DFT results

Task: estimate the r2SCAN+rVV10 result for cubic HfNaRbTeO6 [F-43m, no. 216].
Answer: volume 13 Å³/atom

Task: estimate the r2SCAN+rVV10 result for Pt2In2Te5 [P-3].
Answer: volume 30 Å³/atom